We ran PBEsol on HSE06 geometries on the arsenic-carbon pair (As(Si)–Cᵢ) in diamond cubic silicon (Fd-3m) (charge 0, spin 1/2, about Cs symmetry, nucleus: Si with 4 Si at 2.35 to 2.36 Å, 3.32 Å from the atom with the most spin, mean of 2 alike) (remark: sensitive to the k-mesh) and found that its Voronoi spin population of the atom is 0.031 electrons.